Simulation summary

MACE-MPA-0 (machine-learned potential) run on NbMoN2 (#123) finished: single-crystal elastic constant C11 = 341.5 GPa, single-crystal elastic constant C12 = 399.5 GPa, single-crystal elastic constant C13 = 160.5 GPa, single-crystal elastic constant C33 = 460.3 GPa, single-crystal elastic constant C44 = -30.28 GPa
vdW-DF-C09 run on ordered GaTe0.5Se0.5 (#160) finished: formation energy = -0.43 eV/atom
r²SCAN run on Na2PbSnO4 (#187) finished: electronic density of states near the Fermi level (within about 0.2 eV) = 0.080 states/eV per atom
EAM (force field) run on TiMo3Co8 (#115) finished: volume = 13.1 Å3/atom